Computed values

With LDA, we obtain for Sr₂MgP₂ [Cmc2₁] an electron band mass of 0.37 m0.
With r2SCAN, we obtain for Sr2PdSe [R-3m] an electron band mass of 0.21 m0.
With rVV10, we obtain for Po₃SeS₅ [P1] an electron band mass of 0.24 m0.
With PBEsol, we obtain for CaInGaTe2S2 [P1] an electron band mass of 0.28 m0.
Calculations on Pb₄CdSe₂Te₃ [R3m] with HISS yield an electron band mass of 0.19 m0.
With r2SCAN+rVV10, we obtain for Mg₂YBiO₆ [R3] an electron band mass of 0.53 m0.
With OFR2, we obtain for RaTiO3 [Pm-3m] (remark: doubtful) an electron band mass of 0.64 m0.
Calculations on aluminum orthovanadate [F4̄3m] with PBEsol yield an electron band mass of 3.29 m0.
Calculations on Li₂TlSbO₄ [I4̄2m] with PBEsol yield an electron band mass of 0.97 m0.
With AM05, we obtain for BeMgCd₂TeSe₃ [Cm] an electron band mass of 0.14 m0.
Calculations on Ba4As9P3 [P1] with r2SCAN yield an electron band mass of 0.66 m0.
Calculations on ordered Na₀.₇₅Li₁.₂₅S [Pm] with r2SCAN+D3(BJ)-ATM yield an electron band mass of 0.40 m0.
With r2SCAN, we obtain for NaFeO₃ [R3̄c] (remark: not the ground state; doubtful: the gap is so narrow that the bands may be inverted) an electron band mass of 0.54 m0.
With PBEsol, we obtain for MgLi2TiSe4 [I-4] an electron band mass of 1.83 m0.
Calculations on Cd2GeTe4 [I-4] with r2SCAN yield an electron band mass of 0.13 m0.
With r2SCAN, we obtain for Ag₂ZrSeTe₂ [Cmc2₁] (remark: doubtful) an electron band mass of 0.45 m0.
With MGGAC, we obtain for LuH₂Se₂Cl [P2₁/m] an electron band mass of 0.72 m0.
With r2SCAN, we obtain for CsAuZrF₆ [C2] an electron band mass of 1.00 m0.
Calculations on Ti4Pt4In2BiSb [I-4] with r2SCAN (remark: doubtful) yield an electron band mass of 0.73 m0.
Calculations on ordered Cd₀.₂Hg₀.₂Zn₀.₆Te [R3m] with r2SCAN-L yield an electron band mass of 0.07 m0.
Calculations on Cs2Rb2NaAg3S4 [Fmm2] with MVS yield an electron band mass of 0.29 m0.
With LMBJ, we obtain for CdAlPSe [R3m] an electron band mass of 0.19 m0.
With r2SCAN, we obtain for BeCd₂Se₃ [Cc] an electron band mass of 0.15 m0.
With r2SCAN+rVV10, we obtain for SrCoO₆I [P312] an electron band mass of 2.60 m0.